crystal, symmetry, case, theory, remark, result
cobalt germanide Co₅Ge₃, Cmmm, "neutral Co_Ge (10-fold site), simulation box of 32 atoms", r2SCAN, -, DOS near EF (about ±0.4 eV) 0.654 states/eV per atom; spin polarisation near the Fermi level -19.09 %; total spin moment per cell 13.15 μB; maximum spin magnetic moment on a single atom 2.006 μB
Ni-Cu-Al compound NiCuAl₃, P3m1, "neutral V_Ni, 30-atom supercell, referenced to the pure elements", SevenNet-l3i5 (machine-learned potential), -, energy of formation 2.00 eV
KPbF₂Br, Cmcm, -, HSE06, doubtful, hole effective mass mh* harmonically averaged over directions 2.117 m_0
NaSr₄B₃N₆, Im3̄m, "neutral Naᵢ, 28-atom supercell, referenced to the pure elements", PBEsol, -, energy of formation 3.56 eV
cadmium mercury telluride Cd₃HgTe₄, Amm2, "Ag_Hg, 1-in-4 replacement", r2SCAN, doubtful, energy of substitution 0.64 eV
lithium rhenium iodide Li₂ReI₆, P3̄1m, -, rVV10, not the ground state, ΔEf -0.86 eV/atom
Mn-Ir compound MnIr₃, Pm3̄m, "(111) face, 4.4 Å thick film", HSE06, -, computed band gap 0.00 eV
GaAlPAs, P3m1, "Ge_P, 1-in-9 replacement", PBEsol+D3, -, computed largest eigenvalue gap in the neighborhood of the Fermi level 0.944 eV; computed occupied-unoccupied gap 0.000 eV
CaYSn2, P4/mmm, -, PBEsol+D3(BJ), -, DOS near EF (about ±0.4 eV) 0.573 states/eV per atom; modulus of rigidity (Hill average) 31.46 GPa; VRH-averaged elastic modulus E 79.95 GPa; elastic modulus C11 90.07 GPa; elastic modulus C12 28.14 GPa; elastic modulus C13 46.09 GPa
Ti-W-Cu compound TiW₅Cu₂, P4̄m2, -, r2SCAN, -, length of lattice vector a 4.933 angstrom; lattice parameter c 4.886 angstrom; theoretical density 15.28 g/cm3; average nearest-neighbor distance ⟨dNN⟩ 2.524 angstrom; average distance from Cu to its 12 nearest neighbors 2.750 angstrom
Ti₂AlC MAX phase, -, "Pt_Al, 1-in-8 replacement", HSE06, -, DOS near EF (about ±0.4 eV) 0.357 states/eV per atom
Mg-Co compound MgCo, Fd3̄m, "neutral V_Mg, simulation box of 24 atoms", r2SCAN, -, maximum spin magnetic moment on a single atom 1.935 μB